Calculated properties

Formula & System & Theory & Remark & Soft-mode frequency ωs in the a direction [cm^-1] & Frequency of the soft mode polarized along b [cm^-1] & Soft TO mode frequency for E ∥ c [cm^-1] & Soft-mode fraction of the ionic dielectric constant along a & Fraction of the b-axis ionic permittivity due to the soft mode & Soft-mode fraction of the ionic dielectric constant along c \\
\hline
a (111) superlattice of perovskite SrTiO3 and BaZrO3 & 1 and 1 cation planes in turn, stress-free, space group P1, pseudocubic axes a ≤ b ≤ c & PBEsol & the same calculation in r2SCAN+rVV10 missed its lab check; its symmetry isn't settled; omits the quantum motion that keeps real SrTiO3 non-polar & 32 & 21 & 112 & 0.45 & 0.61 & 0.31 \\
KTaO3 in its perovskite form & (111) film at 0% biaxial strain, space group Pm-3m, pseudocubic axes a ≤ b ≤ c & LDA & the same calculation in r2SCAN+rVV10 missed its lab check; r2SCAN+rVV10 missed a lab check of how strain shifts anatase's soft mode; the soft mode is very sensitive to the pseudopotentials & 103 & 103 & 103 & 0.94 & 0.94 & 0.94 \\
perovskite BaZrO3 with 1 Al for Zr and 1 Ta for Zr in 8 formula units & lowest arrangement found, stress-free, space group Pm-3m, pseudocubic axes a ≤ b ≤ c & PBEsol & the same calculation in r2SCAN+rVV10 missed its lab check; its symmetry isn't settled & 106 & 106 & 106 & 0.68 & 0.68 & 0.68 \\
perovskite GdScO3 & (110) film at +2% biaxial strain, space group Pnma, pseudocubic axes a ≤ b & r²SCAN+rVV10 & this method missed its lab check; r2SCAN+rVV10 missed a lab check of how strain shifts anatase's soft mode & 173 & 173 & 132 & 0.27 & 0.27 & 0.58 \\